Relaxed structures from a DFT study of interstitial F at the Al core of the 30° Shockley partial in AlP (F-43m)

They can include metastable forms and reference structures, such as a clean host or a free molecule. Learned potentials proposed many of the starting structures, and made any amorphous part.

The defect in the perfect supercell (Al288FP288, charge +1), relaxed in r2SCAN:
577
Lattice="20.1282 -18.9771 0 20.1282 18.9771 0 0 0 15.4947" pbc="T T T"
P 20.109 -16.608 0.007
Al 22.355 -15.815 0.004
P 15.651 -13.451 -0.001
P 22.357 -13.443 0.001
Al 17.889 -12.653 0
Al 24.596 -12.65 0
P 17.887 -10.282 -0.001
P 24.598 -10.277 -0.001
Al 26.835 -9.486 -0.002
Al 29.074 -6.322 -0.001
P 8.946 -3.948 -0.001
Al 4.476 -3.159 0.002
Al 11.182 -3.158 -0.002
P 11.181 -0.787 -0.001
Al 40.198 -0.002 0.032
P 6.708 2.378 -0.001
Al 8.945 3.169 -0.001
P 8.944 5.542 -0.001
Al 11.181 6.333 -0.001
P 11.182 8.709 0
Al 13.418 9.501 0.003
Al 20.128 9.488 0
P 13.416 11.882 0.005
P 20.13 11.861 0.002
P 26.837 11.865 -0.001
Al 15.638 12.709 0.031
Al 22.366 12.653 0.002
P 22.367 15.024 0.003
Al 17.867 15.833 0.038
P 35.733 -3.861 0.082
P 37.917 -0.772 0.082
F 34.561 -0.726 0.756
Al 19.001 -15.822 1.946
P 19 -13.45 1.94
P 25.718 -13.436 1.935
Al 21.241 -12.653 1.937
Al 14.533 -12.643 1.928
P 14.533 -10.275 1.933
P 21.241 -10.281 1.935
P 27.956 -10.271 1.935
Al 10.057 -9.475 1.925
Al 16.771 -9.485 1.934
Al 23.479 -9.489 1.935
Al 30.193 -9.481 1.936
P 10.061 -7.107 1.932
P 16.77 -7.115 1.935
P 23.479 -7.116 1.934
P 30.197 -7.102 1.939
Al 12.298 -6.32 1.933
Al 19.007 -6.324 1.934
Al 25.714 -6.325 1.933
Al 32.434 -6.312 1.945
P 19.006 -3.953 1.934
P 25.714 -3.952 1.931
P 5.593 -3.949 1.938
P 12.299 -3.949 1.935
Al 7.829 -3.157 1.936
Al 14.535 -3.16 1.934
Al 21.24 -3.163 1.932
Al 27.947 -3.162 1.927
P 1.143 -0.792 1.924
P 7.829 -0.786 1.935
P 14.534 -0.788 1.934
P 21.237 -0.791 1.929
P 27.925 -0.788 1.91
Al 3.375 0.005 1.929
Al 10.065 0.005 1.935
Al 16.769 0.001 1.933
Al 23.468 0.003 1.923
Al 30.137 0.032 1.875
P 3.357 2.377 1.936
P 10.062 2.377 1.935
P 16.769 2.373 1.933
P 23.473 2.374 1.927
P 30.163 2.393 1.912
Al 5.594 3.17 1.936
Al 12.298 3.165 1.935
Al 19.004 3.162 1.931
Al 25.704 3.17 1.919
Al 32.381 3.204 1.876
P 12.297 5.538 1.935
P 19.007 5.533 1.932
P 25.712 5.54 1.927
P 32.416 5.563 1.911
Al 7.827 6.332 1.935
Al 14.533 6.324 1.934
Al 21.241 6.325 1.932
Al 27.944 6.337 1.92
P 14.535 8.698 1.934
P 21.245 8.697 1.935
P 27.951 8.706 1.929
Al 16.777 9.471 1.927
Al 23.48 9.491 1.934
P 16.785 11.841 1.923
P 23.483 11.863 1.938
Al 19.018 12.64 1.942
Al 25.719 12.656 1.936
P 19.025 15.015 1.941
Al 21.261 15.812 1.942
P 32.433 -3.918 1.95
P 36.871 2.357 1.952
Al 34.68 -3.208 2.143
Al 36.951 0.002 2.145
P 34.892 -0.949 3.099
P 20.144 -16.604 3.875
Al 22.379 -15.803 3.874
P 15.646 -13.43 3.875
P 22.366 -13.435 3.873
Al 17.89 -12.644 3.874
Al 24.604 -12.645 3.873
P 11.174 -10.261 3.863
P 17.888 -10.276 3.872
P 24.599 -10.274 3.872
Al 13.415 -9.479 3.868
Al 20.126 -9.486 3.872
Al 26.836 -9.486 3.872
P 13.416 -7.11 3.871
P 20.124 -7.115 3.871
P 26.833 -7.113 3.871
Al 8.943 -6.317 3.87
Al 15.653 -6.321 3.871
Al 22.36 -6.325 3.87
Al 29.067 -6.325 3.873
P 35.883 -4.114 3.938
P 15.652 -3.951 3.872
P 22.358 -3.953 3.869
P 8.944 -3.946 3.873
P 29.06 -3.948 3.873
Al 4.482 -3.159 3.877
Al 11.181 -3.158 3.872
Al 17.887 -3.161 3.87
Al 24.591 -3.162 3.867
Al 31.293 -3.175 3.879
P 4.482 -0.786 3.873
P 11.181 -0.786 3.872
P 17.885 -0.79 3.87
P 24.581 -0.789 3.861
P 31.142 -0.79 3.872
P 38.207 -0.83 3.939
Al 0.134 0.005 3.9
Al 6.717 0.005 3.873
Al 13.417 0.003 3.871
Al 20.119 0.001 3.867
Al 26.807 0.009 3.852
Al 33.186 0.255 3.932
P 6.709 2.377 3.873
P 13.415 2.375 3.871
P 20.121 2.372 3.868
P 26.818 2.38 3.859
P 33.491 2.53 3.873
Al 8.945 3.166 3.872
Al 15.651 3.162 3.87
Al 22.354 3.165 3.865
Al 29.042 3.186 3.854
Al 35.791 3.184 3.881
P 8.942 5.538 3.872
P 15.652 5.535 3.871
P 22.358 5.537 3.869
P 29.061 5.551 3.86
Al 11.178 6.324 3.872
Al 17.89 6.318 3.87
Al 24.592 6.331 3.865
Al 31.292 6.351 3.853
P 11.177 8.697 3.872
P 17.892 8.69 3.871
P 24.597 8.702 3.871
Al 13.414 9.474 3.873
Al 20.128 9.481 3.874
Al 26.831 9.497 3.867
P 13.424 11.848 3.874
P 20.134 11.854 3.879
P 26.835 11.867 3.873
Al 15.696 12.526 3.898
Al 22.37 12.65 3.877
P 22.375 15.022 3.88
Al 17.96 15.767 3.909
P 34.856 -0.924 5.478
Al 19.029 -15.809 5.809
P 19.01 -13.441 5.808
P 25.719 -13.436 5.81
Al 14.531 -12.631 5.81
Al 21.249 -12.647 5.81
P 14.533 -10.266 5.808
P 21.243 -10.277 5.809
P 27.954 -10.275 5.809
Al 10.055 -9.473 5.803
Al 16.772 -9.481 5.809
Al 23.48 -9.487 5.809
P 10.059 -7.104 5.808
P 16.771 -7.112 5.809
P 23.477 -7.115 5.808
P 30.191 -7.114 5.807
Al 12.297 -6.318 5.808
Al 19.007 -6.323 5.808
Al 25.712 -6.326 5.808
Al 32.431 -6.343 5.808
P 19.005 -3.952 5.808
P 25.705 -3.954 5.806
P 32.441 -3.959 5.8
P 5.594 -3.949 5.815
P 12.298 -3.948 5.81
Al 34.715 -3.304 5.806
Al 7.83 -3.156 5.812
Al 14.534 -3.159 5.809
Al 21.24 -3.162 5.806
Al 27.935 -3.163 5.809
P 1.184 -0.798 5.848
P 7.83 -0.785 5.812
P 14.532 -0.788 5.809
P 21.235 -0.79 5.805
P 27.886 -0.789 5.808
Al 3.403 0.006 5.829
Al 10.065 0.004 5.81
Al 16.768 0.001 5.808
Al 23.465 0.004 5.801
Al 30.083 0.033 5.815
Al 37.053 0.002 5.807
P 3.363 2.377 5.813
P 10.061 2.376 5.81
P 16.768 2.373 5.808
P 23.47 2.375 5.803
P 30.155 2.399 5.798
P 36.913 2.364 5.801
Al 5.598 3.17 5.812
Al 12.297 3.163 5.809
Al 19.004 3.161 5.806
Al 25.7 3.172 5.799
Al 32.362 3.255 5.815
P 12.296 5.535 5.809
P 19.006 5.532 5.809
P 25.709 5.542 5.803
P 32.405 5.6 5.809
Al 7.828 6.33 5.81
Al 14.533 6.318 5.81
Al 21.241 6.324 5.808
Al 27.94 6.341 5.8
P 14.536 8.69 5.811
P 21.245 8.696 5.813
P 27.948 8.71 5.805
Al 16.785 9.443 5.827
Al 10.062 9.487 5.809
Al 23.48 9.491 5.81
P 16.803 11.803 5.847
P 23.484 11.862 5.815
Al 19.03 12.622 5.829
Al 25.719 12.657 5.811
P 19.053 14.995 5.847
Al 21.283 15.807 5.83
Al 33.514 0.024 7.588
P 20.134 -16.605 7.749
Al 22.373 -15.809 7.749
P 15.653 -13.441 7.738
P 22.364 -13.439 7.747
Al 17.893 -12.647 7.744
Al 24.602 -12.647 7.747
P 11.172 -10.25 7.745
P 17.888 -10.278 7.744
P 24.599 -10.275 7.746
Al 13.414 -9.476 7.746
Al 20.126 -9.486 7.746
Al 26.835 -9.486 7.746
P 13.416 -7.108 7.746
P 20.124 -7.116 7.745
P 26.835 -7.113 7.744
Al 8.942 -6.316 7.747
Al 15.653 -6.32 7.746
Al 22.359 -6.325 7.745
Al 29.071 -6.327 7.743
P 22.356 -3.954 7.744
P 29.073 -3.95 7.737
P 8.944 -3.946 7.75
P 15.652 -3.95 7.746
Al 11.181 -3.158 7.748
Al 17.888 -3.161 7.745
Al 24.588 -3.162 7.744
Al 31.31 -3.176 7.731
P 11.179 -0.786 7.749
P 17.885 -0.789 7.745
P 24.57 -0.79 7.743
P 31.305 -0.794 7.672
Al 13.415 0.002 7.747
Al 20.119 0.002 7.743
Al 26.791 0.011 7.745
P 6.711 2.378 7.75
P 13.414 2.374 7.747
P 20.12 2.373 7.745
P 26.814 2.381 7.738
P 33.55 2.379 7.673
Al 8.947 3.168 7.748
Al 15.65 3.161 7.746
Al 22.353 3.166 7.742
Al 29.039 3.188 7.738
Al 35.797 3.169 7.732
P 8.944 5.54 7.747
P 15.651 5.533 7.748
P 22.357 5.538 7.746
P 29.058 5.554 7.738
Al 11.18 6.326 7.746
Al 24.591 6.332 7.742
Al 31.285 6.366 7.747
P 11.18 8.7 7.746
P 24.596 8.703 7.748
Al 13.418 9.481 7.747
Al 26.83 9.498 7.745
P 13.421 11.857 7.747
P 26.834 11.868 7.75
P 35.813 -3.985 7.77
Al 4.487 -3.16 7.758
P 4.497 -0.789 7.768
P 38.062 -0.806 7.771
Al 0.04 0.002 7.761
Al 6.726 0.007 7.756
Al 17.891 6.31 7.753
P 17.899 8.677 7.766
Al 20.131 9.477 7.756
P 20.14 11.848 7.768
Al 15.668 12.615 7.76
Al 22.374 12.647 7.759
P 22.382 15.019 7.769
Al 17.921 15.795 7.764
P 34.678 -0.799 9.483
Al 30.181 0.009 9.636
P 30.184 2.378 9.65
Al 32.417 3.171 9.636
Al 19.015 -15.81 9.683
P 19.008 -13.44 9.681
P 25.717 -13.438 9.684
Al 14.534 -12.646 9.675
Al 21.247 -12.648 9.683
P 14.534 -10.277 9.678
P 21.244 -10.277 9.682
P 27.953 -10.275 9.683
Al 10.054 -9.47 9.683
Al 16.771 -9.486 9.682
Al 23.481 -9.486 9.683
P 10.06 -7.103 9.684
P 16.77 -7.115 9.682
P 23.48 -7.114 9.681
P 30.19 -7.113 9.68
Al 12.299 -6.319 9.684
Al 19.007 -6.325 9.682
Al 25.716 -6.324 9.681
Al 32.427 -6.33 9.682
P 19.005 -3.953 9.682
P 25.716 -3.951 9.677
P 32.428 -3.952 9.671
P 5.594 -3.949 9.697
P 12.299 -3.949 9.684
Al 7.829 -3.156 9.69
Al 14.535 -3.159 9.683
Al 21.24 -3.163 9.682
Al 27.95 -3.161 9.674
Al 34.665 -3.178 9.673
P 1.131 -0.791 9.704
P 7.83 -0.785 9.695
P 14.533 -0.788 9.683
P 21.232 -0.792 9.681
P 27.95 -0.787 9.653
Al 3.366 0.004 9.696
Al 10.066 0.005 9.688
Al 16.768 0.002 9.682
Al 23.462 0.003 9.681
Al 36.917 0.007 9.674
P 3.354 2.376 9.688
P 10.062 2.377 9.686
P 16.768 2.374 9.683
P 23.47 2.375 9.679
P 36.901 2.374 9.672
Al 5.592 3.168 9.686
Al 12.298 3.166 9.684
Al 19.003 3.161 9.685
Al 25.7 3.173 9.676
P 12.297 5.539 9.684
P 19.007 5.532 9.692
P 25.709 5.542 9.678
P 32.424 5.54 9.654
Al 7.826 6.329 9.684
Al 14.534 6.325 9.684
Al 21.241 6.326 9.686
Al 27.94 6.34 9.677
P 14.535 8.699 9.687
P 21.245 8.697 9.695
P 27.949 8.709 9.681
Al 10.061 9.489 9.682
Al 16.774 9.479 9.694
Al 23.48 9.491 9.688
P 16.779 11.851 9.703
P 23.484 11.863 9.697
Al 19.015 12.645 9.699
Al 25.719 12.657 9.69
P 19.019 15.019 9.709
Al 21.256 15.813 9.699
Al 33.521 0.019 11.411
Al 20.125 -18.975 11.629
P 20.123 -16.603 11.623
Al 22.362 -15.811 11.623
P 15.652 -13.44 11.612
P 22.361 -13.44 11.621
Al 17.89 -12.648 11.618
Al 24.599 -12.648 11.621
P 11.179 -10.276 11.61
P 17.889 -10.278 11.618
P 24.598 -10.277 11.62
Al 13.416 -9.486 11.617
Al 20.126 -9.486 11.619
Al 26.835 -9.486 11.619
P 13.417 -7.116 11.619
P 20.126 -7.115 11.619
P 26.835 -7.113 11.618
Al 8.944 -6.315 11.622
Al 15.653 -6.324 11.619
Al 22.362 -6.325 11.619
Al 29.07 -6.325 11.617
P 15.652 -3.953 11.62
P 22.363 -3.953 11.617
P 8.947 -3.946 11.624
P 29.071 -3.95 11.611
P 35.777 -3.945 11.63
Al 4.47 -3.158 11.632
Al 11.184 -3.157 11.622
Al 17.887 -3.163 11.619
Al 24.598 -3.161 11.615
Al 31.304 -3.16 11.604
P 4.464 -0.786 11.639
P 11.184 -0.786 11.623
P 17.884 -0.791 11.619
P 24.597 -0.789 11.608
P 31.298 -0.785 11.561
P 38.011 -0.786 11.631
Al 6.705 0.005 11.629
Al 13.419 0.005 11.621
Al 20.117 -0.001 11.618
Al 26.83 0.004 11.596
P 6.705 2.377 11.624
P 13.416 2.377 11.621
P 20.121 2.369 11.619
P 26.831 2.376 11.603
P 33.538 2.383 11.562
Al 8.943 3.167 11.622
Al 15.651 3.167 11.62
Al 22.353 3.165 11.616
Al 29.063 3.171 11.594
Al 35.779 3.169 11.605
P 8.942 5.54 11.621
P 15.651 5.541 11.622
P 22.359 5.535 11.62
P 29.068 5.54 11.604
Al 11.179 6.329 11.62
Al 17.886 6.331 11.626
Al 24.592 6.331 11.616
Al 31.304 6.331 11.598
P 11.179 8.703 11.62
P 17.886 8.707 11.637
P 24.599 8.701 11.622
Al 13.415 9.492 11.621
Al 20.124 9.493 11.63
Al 26.832 9.497 11.618
P 13.416 11.867 11.622
P 20.124 11.867 11.641
P 26.838 11.867 11.623
Al 15.653 12.656 11.628
Al 22.362 12.655 11.632
P 22.359 15.028 11.642
Al 17.889 15.817 11.635
P 34.647 -0.777 13.303
Al 10.059 -9.48 13.546
P 32.424 -3.944 13.547
P 27.947 -0.789 13.532
Al 23.473 0.001 13.544
Al 30.174 0.008 13.508
P 23.476 2.373 13.548
P 30.184 2.378 13.529
P 36.892 2.374 13.548
Al 25.708 3.168 13.54
Al 32.416 3.177 13.509
P 25.714 5.538 13.548
P 32.424 5.542 13.534
Al 27.947 6.334 13.541
Al 19.005 -15.811 13.558
P 19.005 -13.442 13.557
P 25.714 -13.439 13.558
Al 14.536 -12.651 13.552
Al 21.243 -12.649 13.557
P 14.535 -10.281 13.554
P 21.243 -10.278 13.557
P 27.953 -10.275 13.557
Al 16.772 -9.488 13.556
Al 23.48 -9.487 13.556
Al 30.189 -9.485 13.557
P 10.063 -7.111 13.554
P 16.771 -7.117 13.556
P 23.481 -7.115 13.556
P 30.19 -7.11 13.556
Al 12.299 -6.322 13.555
Al 19.007 -6.325 13.556
Al 25.717 -6.324 13.555
Al 32.424 -6.32 13.557
P 12.3 -3.951 13.557
P 19.007 -3.954 13.555
P 25.719 -3.951 13.553
P 5.593 -3.95 13.562
Al 7.829 -3.156 13.559
Al 14.535 -3.16 13.556
Al 21.242 -3.163 13.553
Al 27.954 -3.162 13.55
Al 34.651 -3.138 13.56
P 1.08 -0.784 13.587
P 7.831 -0.785 13.558
P 14.534 -0.789 13.557
P 21.24 -0.792 13.551
Al 3.332 0.003 13.572
Al 10.066 0.006 13.557
Al 16.768 0.001 13.556
Al 36.874 0.006 13.561
P 3.344 2.374 13.562
P 10.062 2.378 13.557
P 16.768 2.374 13.556
Al 5.585 3.166 13.56
Al 12.299 3.169 13.557
Al 19.004 3.162 13.554
P 12.298 5.543 13.557
P 19.007 5.533 13.556
Al 7.824 6.329 13.557
Al 14.534 6.334 13.558
Al 21.241 6.327 13.555
P 14.533 8.71 13.561
P 21.246 8.698 13.56
P 27.952 8.704 13.551
Al 16.765 9.511 13.57
Al 23.48 9.492 13.557
P 16.756 11.896 13.586
P 23.484 11.863 13.562
Al 19 12.665 13.574
Al 25.719 12.657 13.559
P 18.986 15.042 13.589
Al 21.232 15.821 13.575
Al 33.486 0.042 15.165
P 11.177 -10.267 15.482
Al 13.416 -9.483 15.489
Al 20.125 -9.489 15.493
P 13.417 -7.113 15.492
P 20.125 -7.117 15.493
P 26.837 -7.112 15.493
Al 8.944 -6.319 15.491
Al 15.653 -6.323 15.492
Al 22.36 -6.326 15.492
P 15.653 -3.952 15.493
P 22.36 -3.954 15.49
P 29.081 -3.946 15.492
Al 17.888 -3.162 15.491
Al 24.595 -3.163 15.487
Al 31.315 -3.153 15.481
P 4.48 -0.788 15.49
P 17.887 -0.79 15.491
P 24.587 -0.791 15.48
P 31.295 -0.778 15.455
Al 6.715 0.007 15.492
Al 13.417 0.004 15.493
Al 20.121 0 15.487
Al 26.815 0.006 15.465
P 13.415 2.376 15.493
P 20.123 2.371 15.489
P 26.825 2.376 15.476
P 33.531 2.38 15.457
Al 15.651 3.164 15.492
Al 22.356 3.165 15.485
Al 29.053 3.178 15.459
Al 35.776 3.154 15.483
P 15.652 5.537 15.492
P 22.36 5.536 15.49
P 29.066 5.545 15.477
Al 17.889 6.322 15.489
Al 24.594 6.33 15.485
Al 31.298 6.344 15.466
P 17.894 8.693 15.488
P 24.599 8.701 15.492
Al 26.833 9.495 15.488
